amorphous In-Zn oxide (In:Zn = 1:2), Zn atom (bonded to 5 O at 2.01 to 2.22 Å), defect-free, quenched sample 5 by LAK on r2SCAN geometries (remark: such values missed their lab check; a learned potential made the glass) -> quadrupole coupling C_Q of ⁶⁷Zn 24.8 MHz
gaseous AlCl2(OMe), name: dichloro(methoxo)aluminium by G0W0@ωB97X-D3(BJ)//ωB97X-D3(BJ) (remark: not checked against measurements) -> binding energy of occupied level 2 (counted from the highest, with levels of like energy grouped) 12.2 eV, binding energy of occupied level 3 (counted from the highest, with levels of like energy grouped) 12.4 eV, binding energy of occupied level 4 (counted from the highest, with levels of like energy grouped) 12.8 eV, binding energy of occupied level 5 (counted from the highest, with levels of like energy grouped) 13.7 eV, binding energy of occupied level 6 (counted from the highest, with levels of like energy grouped) 14.8 eV, binding energy of occupied level 7 (counted from the highest, with levels of like energy grouped) 15.9 eV
pyridine adsorbed on fluorinated monoclinic ZrO2(001), with 7.5 bridging F per nm², molecularly adsorbed at 0.93 per nm² by r2SCAN+rVV10 (remark: not checked against measurements) -> adsorption energy (negative if bound) -1.53 eV
otherwise clean Si(001)-(2×1) with a Ge top layer, reaction SiHCl2* → SiCl2* + H* (decomposition of an adsorbed fragment; the group's H moves to a surface Ge atom that is two bonds from its site) at the two atoms of one dimer (Ge-SiHCl2 and Ge-H), A = 2.36 nm² per surface cell by r2SCAN+rVV10 (remark: this method missed its lab check on barriers; a bare dimer is flat rather than buckled in some state; a lower path may exist; a spin crossing wasn't calculated; its electronic state is in doubt; the reference surface relaxed to a lower form) -> activation barrier 1.24 eV, reverse barrier 0.46 eV
reaction of Y(OH)<sub>2</sub>(H<sub>2</sub>O)–OY(OH)<sub>2</sub>(H<sub>2</sub>O) (model compound for Y<sub>2</sub>O<sub>3</sub>) with HF and the H<sub>3</sub>O⁺ ion that cleaves the Y–O linkage in water, via initial addition of the incoming ligand to the metal, 1 M etchant as a preformed complex, 3 added explicit waters by PBE0-D3(BJ)/SMD//B3LYP-D4 (remark: this method missed its lab check; includes the metal's uptake of water; the metal may hold too few waters; forms with a further bridge, which can be much lower, were left out) -> Gibbs energy of the intermediate relative to the separated reactants (with the bond whole and a new group other than water on the metal, 25 °C) -192.4 kJ/mol, Gibbs energy of the second transition state relative to the separated reactants (Y-O breaks, 25 °C) -149.8 kJ/mol, Gibbs energy of the product complex relative to the separated reactants (25 °C) -171.5 kJ/mol
N<sub>2</sub>O* dissociation to NO* and N* on Rh(111) with 1.9 preadsorbed methylcyclopentadienyl groups per nm², in-plane cell area 1.57 nm² by rev-vdW-DF2 -> N-N distance in the transition state (breaking bond) 1.67 Å, magnitude of the transition state's imaginary frequency (rigid slab) 310 cm-1, net Bader charge on the adsorbate in the transition state -1.03 e, zero-point correction to the forward barrier -0.04 eV
4H-SiC, complex of arsenic replacing silicon and vanadium replacing silicon, 4H polytype, charge +1, spin 1/2, on the hexagonal site of Si and the quasi-cubic site of Si, about Cs symmetry, nucleus: C with 3 Si at 1.86 to 1.89 Å and 1 V at 1.94 Å, 1.94 Å from the atom with the most spin, mean of 2 alike by HSE06 -> isotropic ¹³C hyperfine coupling a -18.4 MHz, axial ¹³C hyperfine coupling b (A∥ = a + 2b) 0.94 MHz, net spin on the atom (in its Voronoi cell) -0.025 electrons, net s spin on the atom (in its PAW sphere) -0.003 electrons, net p spin on the atom (in its PAW sphere) -0.023 electrons
product complex of the gas-phase ligand exchange Mo(CH2CHCH2)Cp(CO)2 + GeH4 → MoHCp(CO)2 + GeH3CH2CHCH2, 2S+1 = 1 by ωB97X-D3(BJ) -> entropy at 298 K and 1 bar relative to the separated reactants -146.1 J/(mol K), C-H distance (additional bond between the two reactants) 1.38 Å, C-H Mayer bond order (additional bond between the two reactants) 0.41, total Hirshfeld charge on the first reactant's atoms -0.08 e
β-Si<sub>3</sub>N<sub>4</sub>(0001) slab covered with 6.0 Cl/nm² and 6.0 NH/nm², etch step (*N)2(*NH)SiCl + HF(g) + NH3(g) → (*N)2SiClF + *NH2 + NH3(g) (HF breaking the Si-N back bond (to *NH), with NH3 as the proton's relay), simulation cell of 1.50 nm² by r2SCAN+rVV10 (remark: this method missed its lab check on barriers; other bonds change too; the path runs on past a lower adduct; the saddle may be that of another motion) -> activation barrier (from an intermediate) 2.73 eV, transition-state energy (relative to the separated reactants) 1.08 eV, reverse barrier (from an intermediate) 1.56 eV, overall barrier (largest rise from any state to a later one, desorption included) 2.95 eV
amorphous InGaZnO4 with 6.9 OH per nm², band of the O-H stretch of OH bonded to Ga and In (one mode per cell) at the reacting site before the step O-H* + MoO2Cl2 → O-MoO2Cl* + HCl, 1.2 nm² cell by PBEsol (remark: one small patch, and a learned potential made the glass) -> mean length of the stretching bonds 0.975 Å
short-circuited RuO<sub>2</sub>(100)/Pca2_1-Hf<sub>0.5</sub>Zr<sub>0.5</sub>O<sub>2</sub>(001)/RuO<sub>2</sub>(100) heterostructure with each electrode terminated by its O plane, 8 cation planes thick, ordered alloy, rutile RuO2 strained to fit the film, abrupt single-domain model, polarization counted from cubic fluorite, with 1/2 O added for each outermost cation at its top interface, polarized toward the top interface, planes counted from the interface that the polarization points away from by r2SCAN+rVV10 (remark: not checked against measurements) -> mean cation Bader charge in cation plane 7 2.66 e, mean cation Bader charge in cation plane 8 2.64 e
CuAu-I ordered In<sub>0.5</sub>Ga<sub>0.5</sub>As, ruthenium replacing gallium (RuGa), M<sub>tot</sub> = 0 μ_B at q = +1, M<sub>tot</sub> = 1 μ_B at q = 0 by HSE06 (remark: such values missed their lab check) -> emission width at 0 K (hole capture at charge 0) 0.12 eV
amorphous In-Ga-Zn-O (In:Ga:Zn = 2:1:1), O atom (neighbours Ga at 1.82 Å (which has 4 O), Zn at 1.99 Å (4 O), In at 2.09 Å (5 O); 2.85 Å from the defect) at an O vacancy (charge +2; the missing O was bonded to 2 In and 1 Ga; nearest metals In at 2.2 Å, Ga at 2.9 Å, Zn at 3.2 Å, In at 3.4 Å and Ga at 3.8 Å), broadened by 1 eV, energy scale aligned to the experimental peak of ZnO by r2SCAN with half a core hole (remark: not checked against measurements; a learned potential made the glass) -> peak cross-section of the O K-edge absorption (1st of 3 peaks) 1.14 Mb, peak cross-section of the O K-edge absorption (2nd of 3 peaks) 1.10 Mb, peak cross-section of the O K-edge absorption (3rd of 3 peaks) 0.58 Mb
a parallel bilayer of GaSe in AbbA BccB stacking, under a vertical pressure of 8 GPa, sites lettered from the bottom, anions in capitals by LDA (remark: not checked against measurements) -> valence band maximum relative to the vacuum above -5.237 eV, conduction band minimum relative to the vacuum above -4.055 eV
amorphous InZnO_x (In/Zn = 1/5), H atom (neighbours Zn at 1.76 Å (which has 3 O), Zn at 1.78 Å (3 O), Zn at 1.88 Å (3 O); nearest O at 2.70 and 2.79 Å) at an O vacancy holding one H (charge -1; as H on metal; the missing O was bonded to 4 Zn; nearest metals Zn at 1.9 Å, Zn at 1.9 Å, Zn at 2.0 Å, Zn at 2.5 Å and In at 3.0 Å) by HSE06 on r2SCAN geometries (remark: such values missed their lab check, which had only other elements; a learned potential made the glass; it may ionize in a larger cell; metals trap two of the electrons, and in HSE06 such forms are almost never as stable as charge +1) -> quadrupole coupling C_Q of ²H 0.040 MHz, field-gradient asymmetry η 0.82
bond cleavage in CH<sub>3</sub>CH<sub>2</sub>I* to yield C<sub>2</sub>H<sub>5</sub>* and I* on Ru(0001) with an acetylacetonate adlayer of 2.5 ligands nm⁻², 1.59 nm² cell, acac: acetylacetonate by r2SCAN+rVV10//rev-vdW-DF2 (remark: the same calculation in rev-vdW-DF2 missed its lab check on clean surfaces' barriers) -> activation barrier from the adsorbed reactant 0.22 eV, reverse activation barrier from the separately adsorbed products 1.07 eV
diamond cubic Si (Fd-3m), Au on Si's site next to interstitial vanadium (V, which isn't a vacancy), charge +2, spin 1, about C2v symmetry, nucleus: Si with 4 Si at 2.34 to 2.42 Å and 1 V at 2.47 Å, 2.47 Å from the atom with the most spin, mean of 2 alike by r2SCAN on HSE06 geometries -> net spin on the atom (in its Voronoi cell) 0.023 electrons
aqueous reaction [BF3(OSiH3)]⁻ + H2O → [BF3(OH)]⁻ + SiH3(OH), 1 M undissociated species in pure water, implicit solvent only by ωB97M-V/SMD//B3LYP-D4 (remark: checked against only a few measurements) -> Gibbs energy of reaction at 25 °C 2.9 kJ/mol, electronic energy of reaction 17.3 kJ/mol
Ir(111), with a quarter layer of O in fcc hollows (2×2), surface Ir atom (bonded to 9 Ir, and to Si of the adsorbate; 1.2 Å below the adsorbate-free surface's top heavy atom) beside intact adsorbed SiCl2, coverage 0.98 per nm² by PBEsol ΔSCF on r2SCAN+rVV10 geometries (remark: its lab check passed, but had no case like this; a bond of the surface opens) -> core-level Ir 4f7/2 binding energy (from the Fermi level, calibrated to one measured line) 60.56 eV, core-level Ir 4f7/2 binding-energy shift (relative to the substrate's own line) -0.25 eV
Pca2₁ ZrO<sub>2</sub> with 6.25% Mg on cation sites, compensated by vacancies on 3.12% of O sites, (001) growth plane, 0% biaxial strain, disorder represented by a single quasi-random Zr<sub>30</sub>Mg<sub>2</sub>O<sub>62</sub> supercell by r2SCAN+rVV10 (remark: the polar phase is strongly distorted) -> mean Bader charge of Zr 2.69 e
isolated Os⁰–Ir⁰ atom pair, head-on impact, CM-frame energies, lowest electronic state obtained by scalar-relativistic PBE0 (remark: not checked against measurements) -> distance of closest approach (at 300 eV) 0.999 Å, distance of closest approach (at 1000 eV) 0.771 Å, distance of closest approach (at 3000 eV) 0.585 Å
C* on Si-terminated ZrSi<sub>2</sub>(021), c < a < b setting, C coverage 1.6 nm⁻², lowest-energy site by rev-vdW-DF2 -> largest displacement of a host atom 0.22 Å, strain energy of the host lattice 0.27 eV
amorphous Ga<sub>2</sub>O<sub>3</sub>, Ga atom (neighbours O at 1.83, 1.86 and 1.87 Å; H at 1.63 Å; nearest metal Ga at 3.09 Å; 1.63 Å from the defect) at interstitial H (charge -1; as H on metal; nearest metals Ga at 1.6 Å, Ga at 1.8 Å, Ga at 3.3 Å, Ga at 3.3 Å and Ga at 3.4 Å) by LAK ΔSCF on r2SCAN geometries (remark: not checked against measurements; a learned potential made the glass; usually not the lowest form at this charge; without the cell's charged background, about 0.2 eV higher per unit of positive charge) -> core-level Ga 2p binding-energy shift (relative to its element's mean in the defect-free film) 0.01 eV
Sc on Hf's site near the interface of monoclinic HfO2(001) on amorphous SiO2, site bonded to 7 O atoms, 1.1 Å on the monoclinic HfO<sub>2</sub> side of interface 2 by HSE06 (remark: one site in one model; a metastable level; this method missed its lab check) -> transition level above valence band of monoclinic HfO2 (0/-1) 1.28 eV, transition level below conduction band of monoclinic HfO2 (0/-1) 4.41 eV, transition level above valence band of amorphous SiO2 (0/-1) 1.88 eV, transition level below conduction band of amorphous SiO2 (0/-1) 5.59 eV
clean W(110), surface W atom (bonded to 10 W, and to C and O of the adsorbate; 0.1 Å above the adsorbate-free surface's top heavy atom; one of 6 alike) beside the adsorbed product of the step CCTBA → CO* + C11H10Co2O5* (CCTBA dissociates at its Co-C bond), θ = 0.88 nm⁻² by PBEsol ΔSCF on r2SCAN+rVV10 geometries (remark: its lab check passed, but had no case like this; the product may have lower forms) -> core-level W 4f7/2 binding energy (from the Fermi level, calibrated to one measured line) 31.32 eV, core-level W 4f7/2 binding-energy shift (relative to the substrate's own line) -0.07 eV
substitutional F on the O site in amorphous In-Zn-O (In:Zn = 1:3), average over sites by HSE06 (relaxed in HSE06) (remark: a learned potential made the glass; not checked against measurements; some sites trap no further electrons; some of its traps are shallow in r2SCAN, and may ionise in a larger cell) -> transition level below conduction band (+1/-1) -1.30 eV
zinc-blende GaSb (F-43m), Zn on Ga's site next to a vacancy of Sb, in its lowest form at each charge by r2SCAN (remark: not checked against measurements) -> lowest principal value of the elastic dipole (positive if it expands the crystal) (charge 0) -12.2 eV, middle principal value of the elastic dipole (positive if it expands the crystal) (charge 0) -2.7 eV, highest principal value of the elastic dipole (positive if it expands the crystal) (charge 0) -1.6 eV
the aqueous cleavage of the Zr-O bond of Zr(OSiH3)2(OH)-OSiH3 (a cluster model of a silicate of Zr) by H3PO4, 3 further explicit waters, etchant at 1 mol/L, a path on which the metal first binds the new group by ωB97M-V/C-PCM//B3LYP-D4 (remark: this method missed its lab check; includes the metal's uptake of water; the metal may hold too few waters; forms with a further bridge, which can be much lower, were left out) -> Gibbs energy of the reactant complex relative to the separated reactants (25 °C) -60.3 kJ/mol, Gibbs energy of the first transition state relative to the separated reactants (Zr-O forms, 25 °C) -25.0 kJ/mol, Gibbs energy of the first intermediate relative to the separated reactants (with the bond whole and a new group other than water on the metal, 25 °C) -91.8 kJ/mol, Gibbs energy of the second intermediate relative to the separated reactants (with the bond whole and a new group other than water on the metal, 25 °C) -57.0 kJ/mol, Gibbs energy of the third transition state relative to the separated reactants (Zr-O breaks, 25 °C) -25.5 kJ/mol, Gibbs energy of the product complex relative to the separated reactants (25 °C) -51.4 kJ/mol
WN (Pm-3m, No. 221), chlorine interstitial defect (Cl<sub>i</sub>), minimum-energy configuration, Cl_N plus kicked-out N, Cl coordination 4 W + 8 N, off-lattice host N, μ_Cl from HCl (reactant) and H<sub>2</sub> (product) by RPBE on rescaled r2SCAN geometries (remark: not checked against measurements; the lowest interstitial has a host atom off its site, which may take a high barrier to reach; in the undisturbed crystal it would dissolve less, bind to vacancies much more strongly and perhaps move faster) -> solution energy (without zero-point energy) 4.52 eV, solution energy (with zero-point energy from r2SCAN) 4.54 eV
(101) surface of α-cristobalite SiO<sub>2</sub> with 4.9 Q³ silanols/nm², band of the Si-O stretch of OH bonded to In and Si (one mode per cell) at the reacting site after the step O-SiMe3* + InMe3 → O-InMe2* + SiMe4 (earlier: SiMe3(NMe2) binds at O-H and loses NMe2 as HNMe2), in-plane cell area of 1.6 nm² by rev-vdW-DF2 (remark: not checked against measurements; the product may have lower forms) -> infrared intensity (per cell, field normal to the surface) 58 km/mol
In substituting for one N atom 4.8 Å below the N-terminated (10-11) surface of TaN in the ε phase by BEEF-vdW on rescaled rev-vdW-DF2 geometries (remark: the same calculation in rev-vdW-DF2 missed its lab check on pure metals; metastable, as a structure with a displaced host atom lies over 1 eV lower) -> substitution energy (In taken from gaseous InH3 minus 3/2 H2, N returned to gaseous NH3 minus 3/2 H2) 8.65 eV
A-La<sub>2</sub>O<sub>3</sub>, germanium replacing lanthanum (GeLa), charge state -3 by r2SCAN -> Bader charge of O (one atom 2.2 Å from the defect's centre) -1.37 e, Bader charge of O (one atom 2.4 Å from the defect's centre) -1.40 e, Bader charge of O (one atom 2.7 Å from the defect's centre) -1.34 e, Bader charge of O (one atom 3.0 Å from the defect's centre) -1.34 e, Bader charge of O (one atom 3.3 Å from the defect's centre) -1.42 e, Bader charge of O (mean over 2 atoms 3.4 Å from the defect's centre) -1.40 e